Simulation summary

[DFT (PBE)] tetragonal Al2GaIn3P6 in P-4m2, tetragonal, neutral Al_i center, pure-element reservoirs, 24-atom supercell: defect formation energy = 3.15 eV
[DFT (PBEsol)] orthorhombic BaH2 (1 0 0), d_slab = 9.9 Å: valence band maximum below the vacuum level = 4.56 eV
[DFT (r2SCAN)] rhombohedral Cu4SrAs2 in R-3m, rhombohedral, neutral V_Sr center, simulation box of 28 atoms: DOS near E_F (about ±0.4 eV) = 0.218 states/eV per atom
[DFT (r2SCAN)] orthorhombic ReMoS2Te2 in Imm2, orthorhombic, Sb_S center (next to 2 Mo and 1 Re), 25% Sb substitution: DOS near E_F (about ±0.4 eV) = 0.492 states/eV per atom